DFT results

amorphous InGaZnO4 (cooled at 270 K/ps), Zn atom (bonded to 4 O at 1.90 to 2.01 Å) (the higher in coupling of 2 such), defect-free, quenched sample 5 | r2SCAN with semicore states (remark: such values missed their lab check; a learned potential made the glass) | ⁶⁷Zn quadrupolar coupling constant C_Q: 19.5 MHz